DFT results

RuCp2 adsorbed on Al-terminated RuAl(100) precovered with 16.1 H per nm², 1.61 nm² cell by optB88-vdW//rev-vdW-DF2 (remark: the same calculation in rev-vdW-DF2 missed its lab check on clean surfaces) => adsorption energy ΔE_ads (exothermic negative) -1.88 eV